Calculated properties

trigonal TaW3S3Se5 (space group P3m1)
functional: rev-vdW-DF2
average DOS within approximately ±0.4 eV of the Fermi level: 0.225 states/eV per atom